Simulation summary

Q: What does PBEsol+SOC give for a Fe-on-Al substitution in gamma′-Ni₃Al (space group Pm3̄m) (x_Fe = 25%)?
A: The density of states within about 0.4 eV of the Fermi level is 0.895 states/eV per atom, the net spin moment of the cell is 7.005 μB, the largest spin moment on one atom is 2.870 μB and the largest orbital moment on one atom, in size is 0.048 μB.

Q: What does mBEEF give for a Cr-on-Ga substitution in zincblende GaN (space group F4̄3m) (x_Cr = 12.5%)?
A: The net spin moment of the cell is 3 μB and the largest spin moment on one atom is 2.891 μB.

Task: estimate the MGGAC result for a (11-20) film of Y2C (about 7 Å thick, with Sc for the outermost Y).
Answer: density of states within about 0.2 eV of the Fermi level 0.852 states/eV per atom

Task: estimate the DFT-HSE06 result for the (11-20) surface of Rb4SSe (space group R-3m) (8.3 Å film).
Answer: ionization potential 3.82 eV

Task: estimate the r2SCAN+D3(BJ) result for a Ge-on-Sb substitution (5-fold site) in Sr₂Ir₄SnSb₃ (strontium iridium tin antimonide) (space group C222) (substitution level 1/9).
Answer: density of states within about 0.4 eV of the Fermi level 0.505 states/eV per atom

Q: What does DFT-r2SCAN give for the (100) surface of TiCu4 (space group Pnma) (4.5 Å film)?
A: The mean distance to the nearest neighbour is 2.467 Å, the distance between the film's outermost nuclei is 3.052 Å and the shortest distance between two atoms is 2.442 Å.

Q: What does DFT (LDA) give for CoPt3Al4 (space group R3)?
A: The density of states within about 0.4 eV of the Fermi level is 0.540 states/eV per atom.

Q: What does rMS-RPBEl give for the (001) surface plane of Ta-Cr-Mn compound Ta₆Cr₅Mn (space group Immm) (slab thickness = 6.5 Å)?
A: The net magnetic moment is 0.71 μB per atom.

Task: estimate the DFT (LDA) result for the (100) surface of YbVO4 (space group I41/amd) (10.5 Å film) (remark: doubtful: it includes the strain energy of another functional's geometry).
Answer: surface energy 0.69 J/m²

Q: What does HSE06+D3 give for HfSn₃S₅Se₃ (space group Pm)?
A: The volume is 24.6 Å³ per atom.

Task: estimate the DFT-PBEsol result for the (112̄0) surface plane of Mo-Ru-Co compound MoRu₂Co (space group P6̄m2) (slab thickness = 4.0 Å).
Answer: net magnetic moment 0.45 μB per atom

Task: estimate the DFT-r2SCAN result for the (101) surface of W5Mo (space group P4/mmm) (12.0 Å film).
Answer: calculated band gap 0.00 eV

Task: estimate the optB88-vdW result for the (110) La₂AsSe surface (space group P4/mmm) (slab thickness = 9.1 Å) (remark: doubtful).
Answer: density of states within about 0.2 eV of the Fermi level 0.319 states/eV per atom

Q: What does HSEsol give for a N-on-S substitution (site 4 of 4) in ordered In₁.₅Ga₀.₅S₂Te (space group Cm) (substitution level 1/12)?
A: The density of states within about 0.4 eV of the Fermi level is 0.085 states/eV per atom.

Q: What does DFT-r2SCAN give for the (010) surface plane of Ba-Ca-Mg compound Ba₃CaMg (space group Cmcm) (slab thickness = 12.1 Å)?
A: The surface energy is 0.29 J/m².

Q: What does DFT-HSE06 give for the (112̄0) surface plane of Sr-Hg-Sn compound SrHgSn (space group P6₃mc) (slab thickness = 7.4 Å) (remark: doubtful: it includes the strain energy of another functional's geometry)?
A: The surface energy is 0.66 J/m².

Q: What does HSE06+D3(BJ) give for a nanosheet of TaSeTe (space group P3m1) (1 layer thick) (remark: doubtful: it includes the strain energy of another functional's geometry)?
A: The formation energy is -0.41 eV per atom.

Q: What does PET-OMAD-S (machine-learned potential) give for the (010) surface plane of Sc-Ir-Pt compound Sc₆Ir₅Pt (space group Cmmm) (slab thickness = 6.6 Å)?
A: The surface energy is 1.92 J/m².

Q: What does r2SCAN0 give for SiP (space group Pnnm)?
A: The median energy of the optical transitions is 5.661 eV.

Task: estimate the DFT-r2SCAN result for a neutral Pd-on-Al antisite defect in Sr-Pd-Al compound SrPd₂Al (space group P6₃/mmc) (32-atom simulation cell, with respect to the elemental phases) (remark: doubtful).
Answer: formation energy 1.12 eV

Task: estimate the DFT-r2SCAN result for a Na-on-Ca substitution in Ca-Ru-Zn compound Ca₂RuZn₃ (space group R3̄m) (substitution level 1/8).
Answer: lattice constant a 5.488 Å, lattice constant c 12.77 Å, mean distance from the doped site to its 16 nearest neighbours 3.182 Å and change in volume per atom -0.509 %

Q: What does DFT-HSE06 give for the (100) surface of Ta2WMo6 (space group C2/m) (12.2 Å film)?
A: The density of states within about 0.2 eV of the Fermi level is 0.495 states/eV per atom.

Task: estimate the r2SCAN-L result for the Ba-Sr-Ca compound Ba₂Sr₂Ca₃ (space group P1̄) (remark: doubtful: it includes the strain energy of another functional's geometry).
Answer: formation energy 0.04 eV per atom

Q: What does HLE16 give for a S-on-O substitution (site 4 of 6) in RbMnO₂ (rubidium manganese oxide) (space group P1̄) (substitution level 1/12) (remark: not the ground state)?
A: The net spin moment of the cell is 24 μB and the largest spin moment on one atom is 4.060 μB.